Simulation summary

[DFT (LDA)] V2ZrSe4Te2 in No. 156, ferromagnetic (remark: doubtful: it includes the strain energy of another functional's geometry): formation energy per atom = -0.7 eV/atom
[DFT (r2SCAN)] VInF3 in Pm-3m: magnetization M = 0.0 μB/atom
[vdW-DF-C09] GaIn4N5 in No. 119 (remark: doubtful: it includes the strain energy of another functional's geometry): formation energy per atom = -0.3 eV/atom
[hybrid DFT (HSE06)] Ga2BaP2O7 in No. 155 (remark: doubtful: the cell's symmetry or starting geometry may have kept it from a lower structure): volume = 17 Å³ per atom
[PET-OMat-S+D3(BJ) (machine-learned potential)] Hf2Ni2GaBi in P-4m2: elastic tensor component C44 = 65.87 GPa, Hill-averaged Poisson ratio = 0.252, longitudinal sound speed in the polycrystalline material = 4.394 km/s, speed of sound (shear waves, polycrystal) = 2.529 km/s, Debye temperature from elastic constants = 319.1 K
[DFT (r2SCAN)] TaNb2W3Al2 in C2: cell parameter a = 7.152 Å, cell parameter along the b axis = 7.173 Å, unit-cell edge length c = 5.092 Å, mass per unit volume = 12.36 g/cm^3, nearest-neighbor distance averaged over all atoms = 2.605 Å, lattice angle β of the conventional cell = 90.32 °
[rev-vdW-DF2] H5NCl2 in No. 44: frequency of the lowest Γ-point optical mode (negative values denote imaginary frequencies) = 91.82 1/cm
[RPA@r2SCAN] Al3CoW2 in No. 166: formation energy per atom = -0.2 eV/atom
[r2SCAN+D3(BJ)-ATM] C6H3F3 in No. 15 (remark: doubtful): hole conductivity effective mass (directional harmonic mean) = 6.691 m_0
[hybrid DFT (HSE06)] VSn3S6Se2 in C2: magnetization M = 0.1 μB/atom
[PET-MAD-S 1.6+D3(BJ) (machine-learned potential)] Li4HF3 in No. 221: GH = 56.56 GPa, aggregate Young's modulus Y (VRH) = 132.7 GPa, elastic tensor component C11 = 132.8 GPa, elastic tensor component C12 = 35.13 GPa, elastic tensor component C44 = 62.40 GPa, Hill-averaged Poisson ratio = 0.173
[DFT-PBEsol] ReRa2AgO6 in No. 225: CBM effective mass = 3.36 m_0
[TPSSh] Cd3BeS4 in No. 215: theoretical Eg = 2.5 eV
[PET-MAD-S 1.6 (machine-learned potential)] HfFr2H6 in No. 164: elastic tensor component C44 = 6.98 GPa, Hill-averaged Poisson ratio = 0.265, longitudinal sound speed in the polycrystalline material = 1.928 km/s, speed of sound (shear waves, polycrystal) = 1.090 km/s, Debye temperature from elastic constants = 129.3 K
[GW (G₀W₀@HSE06)] ZnBa3Se4 in No. 167, under uniaxial strain of +1.6% in the [0001] direction, other dimensions fixed: threshold energy for strong absorption (10 per micrometer) = 3.889 eV, power reflection coefficient at 589 nm = 15.24 %, 589 nm refractive index = 2.280, extinction coefficient at 589 nm = 0.000, 193 nm refractive index = 2.770, extinction coefficient at 193 nm = 1.590
[r2SCAN+D3(BJ)] MoW2ZrSe3S5 in No. 6, ε_[100] = +0.5%, uniaxial: volume = 20 Å³ per atom